Crystal	Space group	System	Method	Remark	Result
Na3BP2	P21/c	C on P's site, site 4e at 0.45 0.06 0.73	r2SCAN with HSE06 band edges	further charges may be stable	no. of unpaired electrons for defect charge 0 1; no. of unpaired electrons for defect charge -1 0.00
monoclinic TiGeSi	C2/c	Ge/Si site exchange, charge: 0	r²SCAN	-	formation energy of a close antisite pair -0.05 eV
orthorhombic Ti3CN2	Immm	(011) surface, terminated by Ti over C	r²SCAN	-	electron work function 3.18 eV
rhombohedral K2Zr(BO3)2	R-3m	potassium-site vacancy (V_K)	r2SCAN with HSE06 band edges	further charges may be stable	no. of unpaired electrons for defect charge 0 1; no. of unpaired electrons for defect charge -1 0.00
In0.945Sb0.055P	F-43m	random alloy	r2SCAN+rVV10	-	average In–P nearest-neighbor distance 2.55 angstrom; average Sb–P nearest-neighbor distance 2.66 angstrom
tetragonal GeS2	P42/nmc	neutral germanium-site vacancy (V_Ge), in the germanium-rich limit	r2SCAN+rVV10	-	formation enthalpy 2.87 eV
2H delafossite AgCoO2	-	-	r2SCAN+U	-	mean atomic volume 10.9 Å^3/atom
δ-Pd2Al3	-	(0001) surface, terminated by Al over Pd	r²SCAN	-	scalar surface stress ½ Tr f (positive if tensile) 1.7 N/m
monoclinic Ge(SO3)2	P21/c	chlorine at the oxygen position (Cl_O), on the 4e position, fractional coordinates 0.3, 0.72, 0.59	r2SCAN with HSE06 band edges	-	FWHM at room temperature of the luminescence from hole capture by a centre of charge 0 0.73 eV
orthorhombic YF3	-	interstitial helium (He_i) diffusion, q = 0	HSE	-	migration barrier Em in the [0 1 0] direction 0.51 eV
ZrNBr	R-3m	Br vacancy	r2SCAN+rVV10 with HSE06 band edges	-	(+1/0) donor level below the conduction band 0.10 eV
Si-I	-	substitutional selenium (Se_Si)	HSE	-	total magnetic moment in charge state +2 0 μ_B; total magnetic moment in charge state +1 1 μ_B; total magnetic moment in charge state 0 0 μ_B
β-Si3N4	-	tin at the silicon position (Sn_Si)	HSE	shallow levels aren't counted	highest thermodynamically stable charge state 0 e; most negative thermodynamically stable charge state -2 e
beta-TeO3	-	chlorine at the oxygen position (Cl_O)	r2SCAN with HSE06 band edges	-	(+1/0) donor level above the valence band 2.88 eV; (+1/0) donor level below the conduction band 0.05 eV
orthorhombic LiVO2(TeO3)	P212121	vanadium-site vacancy (v_V)	r2SCAN with HSE06 band edges	-	E_ZPL (electron capture, initial charge -2) 2.31 eV; relaxation energy for electron capture in charge state -2 1.43 eV; ⟨ħω⟩ (e⁻ capture, initial q = -2) 49 meV; lower bound on the Huang–Rhys factor S for electron capture in charge state -2 29.0; classical CC-diagram barrier to nonradiative electron trapping by a defect of charge -2 0.14 eV; Eem (radiative e⁻ capture, initial charge -2) 0.88 eV
tetragonal V3Mn2Ru	P4/mmm	(001) surface, terminated by a half layer of Ru over V	r²SCAN	-	displacement of surface ruthenium atoms away from the middle of the slab -0.23 angstrom